Calculated properties

1T-SnS2, +1.5% biaxial strain in the (0001) plane by MACE-MPA-0+D3(BJ) (machine-learned potential) => energy relative to the unstrained structure 5.414 meV per atom, average in-plane stress (tensile positive) 2.514 GPa
SnSi3 [P3m1], +2% biaxial strain in the (0001) plane by GFN1-xTB (tight binding) => energy relative to the unstrained structure 7.994 meV per atom, average in-plane stress (tensile positive) 2.634 GPa
antifluorite Na2Se [Fm-3m], -1% biaxial strain in the (110) plane by LDA => energy relative to the unstrained structure 0.841 meV per atom, average in-plane stress (tensile positive) -0.554 GPa
GaAs, -4.5% biaxial strain in the (001) plane by PBE+D4 => energy relative to the unstrained structure 36.17 meV per atom, average in-plane stress (tensile positive) -5.998 GPa
C [R-3m], -1.5% biaxial strain in the (0001) plane by rev-vdW-DF2 => energy relative to the unstrained structure 16.82 meV per atom, average in-plane stress (tensile positive) -19.81 GPa
rock-salt CsF [Fm-3m], -1% biaxial strain in the (001) plane by PET-OMAD-S (machine-learned potential) => energy relative to the unstrained structure 0.901 meV per atom, average in-plane stress (tensile positive) -0.569 GPa
rutile IrO2, +2.4% biaxial strain in the (001) plane, other dimensions held by SevenNet-0 (machine-learned potential) => energy relative to the unstrained structure 18.64 meV per atom, average in-plane stress (tensile positive) 11.01 GPa
cristobalite-type BPO4 [I-4], +1.5% biaxial strain in the (110) plane, other dimensions held by MACE-MPA-0 (machine-learned potential) => energy relative to the unstrained structure 2.629 meV per atom, average in-plane stress (tensile positive) 2.478 GPa
α-Pt2Si, +1% biaxial strain in the (001) plane by MACE-MPA-0 (machine-learned potential) (remark: doubtful) => energy relative to the unstrained structure 1.980 meV per atom, average in-plane stress (tensile positive) 2.065 GPa
MgZnO2 [P4/mmm], +0.8% biaxial strain in the (110) plane by PET-MAD-S 1.6 (machine-learned potential) => energy relative to the unstrained structure 1.070 meV per atom, average in-plane stress (tensile positive) 2.195 GPa
zinc-blende BP [F-43m], -1% uniaxial strain along [111] by PBE+D3(BJ) => energy relative to the unstrained structure 1.578 meV per atom, uniaxial stress (+ tensile, − compressive) -4.329 GPa
W, -1% biaxial strain in the (001) plane by spline MEAM (force field) => energy relative to the unstrained structure 5.932 meV per atom, average in-plane stress (tensile positive) -5.964 GPa
InBPSb [R3m], +1.5% biaxial strain in the (0001) plane by PET-OMat-S (machine-learned potential) => energy relative to the unstrained structure 4.520 meV per atom, average in-plane stress (tensile positive) 2.078 GPa
InAlN2 [R-3m], +1.12% shear strain between [1-100] and [0001] by LDA => energy relative to the unstrained structure 0.519 meV per atom, shear stress τ 1.451 GPa
Ni3Si [Pm-3m], +0.8% uniaxial strain along [111] by GFN1-xTB (tight binding) => energy relative to the unstrained structure 0.250 meV per atom, uniaxial stress (+ tensile, − compressive) 0.403 GPa
rutile-type SiO2, -1% uniaxial strain along [110] by non-SCC DFTB (tight binding) => energy relative to the unstrained structure 1.533 meV per atom, uniaxial stress (+ tensile, − compressive) -6.652 GPa
Cu2O [Pn-3m], +1% uniaxial strain along [001] by rigid-ion Morse (force field) => energy relative to the unstrained structure -0.050 meV per atom, uniaxial stress (+ tensile, − compressive) -0.124 GPa
zinc-blende AlAs [F-43m], -2.25% biaxial strain in the (001) plane by LDA => energy relative to the unstrained structure 8.517 meV per atom, average in-plane stress (tensile positive) -2.790 GPa
zinc-blende CdS, +2.4% uniaxial strain along [111] by PBEsol => energy relative to the unstrained structure 2.851 meV per atom, uniaxial stress (+ tensile, − compressive) 1.717 GPa
cubic BAs, -2.25% uniaxial strain along [110] by GFN1-xTB (tight binding) => energy relative to the unstrained structure 6.854 meV per atom, uniaxial stress (+ tensile, − compressive) -7.644 GPa
CsCl-type RhAl, -0.5% uniaxial strain along [111] by PET-OMAD-S (machine-learned potential) => energy relative to the unstrained structure 0.297 meV per atom, uniaxial stress (+ tensile, − compressive) -1.455 GPa
Au2S [Pn-3m], +1% biaxial strain in the (001) plane by PBEsol => energy relative to the unstrained structure 0.238 meV per atom, average in-plane stress (tensile positive) 0.178 GPa
Cu3Au-type PtCu3, -0.75% biaxial strain in the (111) plane by SevenNet-l3i5 (machine-learned potential) => energy relative to the unstrained structure 1.433 meV per atom, average in-plane stress (tensile positive) -2.418 GPa
In2AlN3 [I-4m2], +2.4% uniaxial strain along [001] by PET-OMat-S (machine-learned potential) => energy relative to the unstrained structure 2.865 meV per atom, uniaxial stress (+ tensile, − compressive) 2.792 GPa